Computed values

Within HSE06 hybrid DFT, Cd₂Al (P6̄2m, #189) is found to have a ΔEf of 0.15 eV atom⁻¹. Within DFT (PBEsol), BaPd2Ga (R-3m) is found to have a ΔEf of -0.67 eV atom⁻¹. YPdAs (P6₃mc, #186) was studied in TM, where its ΔEf equals -1.20 eV atom⁻¹. Li₂SnGeSe₂S₂ (Fmm2, #42) was studied in AM05, where its ΔEf equals -0.69 eV atom⁻¹. HgGeF₆ (R3̄, #148) was studied in vdW-DF2, where its ΔEf equals -2.12 eV atom⁻¹. Within r2SCAN meta-GGA, GeO₂ (C2/c, #15) is found to have a ΔEf of -1.76 eV atom⁻¹. Experimentally, GeO2 (hexagonal, P3121) has a formation enthalpy of -132.6 kcal/mol. Within AM05, LiMg₂AlO₄ (I4̄2m, #121) (remark: doubtful: it includes the strain energy of another functional's geometry) is found to have a ΔEf of -2.60 eV atom⁻¹. K₂SnCl₂I₄ (C2/m, #12) was studied in PBEsol+SOC (remark: doubtful: it includes the strain energy of another functional's geometry), where its ΔEf equals -1.18 eV atom⁻¹.